Computed values

| formula | symmetry | case | method | remark | result |
|---|---|---|---|---|---|
| TaCrGaC | P-3m1 | (11-20) surface, 6.0 Å film | HSE06 | - | near-Fermi-level density of states (DOS, window half-width ≈ 0.2 eV) 0.255 states/eV per atom; degree of spin polarisation around E_F 54.48 %; maximum local spin moment 2.900 Bohr magnetons |
| RhAsS(010) | Pca21 | d_slab = 11.5 Å | GGA-PBEsol | - | surface energy σ 1.61 J/m² |
| Rb4BeP2 | - | (11-20) film, about 9 Å thick (on the ordered crystal's own axes), with Sn for the outermost Be | PBEsol+D3(BJ) | - | computed smallest direct gap 0.208 eV |
| Mn2TiSe4 (manganese titanium selenide) | Cm | - | HSE06 | - | net magnetization 1.43 Bohr magnetons per atom |
| Li6TaNbO8 (lithium tantalum niobium oxide) | Pm | - | TASK | - | computed VBM–CBM gap 6.34 eV |
| UIr2Si2 (uranium iridium silicide) | P4/nmm | (100) slab, d_slab = 8.1 Å | rVV10 | not the ground state | vacuum work function 4.58 eV |
| ScCo2Ga3 intermetallic | Cmcm | - | HSE06 | - | formation energy from the elements -0.25 eV/atom |
| LiVO2 (lithium vanadium oxide) | I41/amd | - | r²SCAN | - | cell length a 3.990 Å; c-axis length 8.536 Å |
| RbIn4 | I4/mmm | neutral In vacancy (5-fold site), 25-atom cell | GAM | - | near-Fermi-level density of states (DOS, window half-width ≈ 0.4 eV) 0.428 states/eV per atom |
| Ir2Rh9Co intermetallic | P4/mmm | neutral missing iridium atom (VIr), 48-atom supercell | r²SCAN | not the ground state | mean outward NN displacement Δr around the defect -0.019 Å; max. displacement of host atoms 0.040 Å |
| Ba2YInAg2S2Se4 | C2/m | - | MACE-MPA-0 (machine-learned potential) | - | G_VRH 19.90 GPa; Hill-averaged Young's modulus 50.66 GPa; highest Γ-point phonon frequency of the simulation cell 232.2 cm-1; ν_H 0.273; v_L (polycrystal) 3.364 km s⁻¹; isotropic aggregate V_S 1.880 km s⁻¹ |
| Ta2WMoCo8 | P3m1 | Zr substituting for Ta (next to 12 Co, 3 Ta and 1 W), 1 in 6 | GGA-PBEsol | - | substitution energy 0.05 eV |
| La4NiPd3Zn2 intermetallic | Cm | - | MACE-MPA-0 (machine-learned potential) | - | bulk modulus K 64 GPa |
| Zr3CrAl2C2 (zirconium chromium aluminum carbide) | P3m1 | iron replacing chromium (FeCr), site fraction 1/4 | PET-OMat-S (machine-learned potential) | - | substitution energy 0.28 eV |
| Ti6Ga2C (titanium gallium carbide) | P-62m | tantalum replacing titanium (TaTi) (14-fold site), site fraction 1/18 | r2SCAN+D3(BJ)+SOC | - | near-Fermi-level density of states (DOS, window half-width ≈ 0.4 eV) 0.714 states/eV per atom |
| Ir3Co intermetallic | I4/mmm | (100) slab, d_slab = 5.6 Å | PBEsol+DMFT | - | highest long-lived on-site d-electron moment in the paramagnetic (PM) phase 1.119 Bohr magnetons; largest instantaneous d-shell moment m_inst 1.766 Bohr magnetons; ratio of the quasiparticle effective mass to the band mass 1.705 |